Calculated properties

At the HSE06 on r²SCAN geometries level, an O atom (bonded to 1 Ga and 2 Zn; 3.95 Å from the defect) at an O vacancy (charge 0; the missing O was bonded to 2 In and 2 Zn; nearest metals In at 1.8 Å, In at 2.2 Å, Zn at 2.5 Å and Zn at 2.6 Å) in low-density amorphous InGaZnO<sub>4</sub> (5.24 g/cm³) (remark: such values missed their lab check; a learned potential made the glass) shows a ¹⁷O quadrupole coupling C_Q (eQV_zz/h) of 4.64 MHz.
According to HSE06 on r²SCAN geometries, an O atom (bonded to 1 In and 3 Zn at 1.93 to 2.19 Å) in a-In–Ga–Zn–O with cation ratio In:Ga:Zn = 1:3:6 (pristine, quenched model 4) (remark: such values missed their lab check; a learned potential made the glass) has a ¹⁷O quadrupole coupling C_Q (eQV_zz/h) of -1.92 MHz.